We ran Tersoff (force field) on Ge$_7$Si$_3$ (R3m, rhombohedral) (ε$_{biax}$ = -0.8% in the (10$\bar{1}$0) plane) and found that its energy relative to the unstrained cell is 1.612 meV/atom and its mean in-plane stress, positive in tension is -1.496 GPa.